DFT results

| Crystal | Case | Theory | Remark | Result |
|---|---|---|---|---|
| a-SiO2 (4.1 OH/nm²) | reaction [C4H10O3P]* + Mo(cht)(CO)3 → [C4H10O3P]Mo(cht)(CO)2* + CO (Mo(cht)(CO)3 = tricarbonyl(cycloheptatriene)molybdenum) at a full inhibitor layer of butylphosphonic acid (bound by BuPO3H2 + OH* → PC4H10O3* + H2O; 3.4 per nm²), less one molecule per cell,, 1.45 nm² cell | HSE06-D3(BJ)//r2SCAN+rVV10 | not checked against measurements; one patch of a glass that a learned potential made; the separated products may be too high; the slab has a lower form | reaction energy between isolated reactants and isolated products 0.41 eV |
| hydrogenated amorphous SiC with 42 atomic percent hydrogen (simulated as Si40C44H60) | reaction Si-C + NH3 → Si-NH2 + H-C of one molecule with one Si-C bond, at one 1.91 Å bond picked for a low transition state and for a low product, with the attacked Si bonded to 1 H and 3 C, and the leaving C to 1 H and 3 Si at angles of 101°, 103° and 131° to the bond | PBE0-D3(BJ) on r2SCAN+rVV10 geometries | the same calculation in r2SCAN+rVV10 missed its lab check on reaction energies; the glass is a bond-switching model | energy of the product minus that of the free molecule plus the empty glass -1.10 eV |
| a-HfO2 (6.7 OH/nm²) | reaction [C2H5O]* + HfCl4 → Cl* + [C2H5O]HfCl3 at a full inhibitor layer of ethanol (bound by EtOH + OH* → C2H5O* + H2O; 5.9 per nm²), less one molecule per cell,, 1.19 nm² cell | ωB97M-V//r2SCAN+rVV10 | not checked against measurements; in the adsorbed product the ligand only bridges to the surface; one patch of a glass that a learned potential made | adsorbed-product state energy with respect to the isolated reactants -1.99 eV |
| CH2CCHCCH* fragmentation step giving CH2CCHC* + CH* on a θ-CuAl2(001) slab terminated by Al | - | rev-vdW-DF2 | not checked against measurements; the surface itself rearranges | ΔEr (each adsorbed species calculated separately) -0.34 eV |